First-principles data

ordered In$_{1.5}$Ga$_{0.5}$O$_{3}$ (R3, No. 146), biaxially strained by +3% in the (0001) plane by GGA-PBE → cell volume per atom 12.8 Å3/atom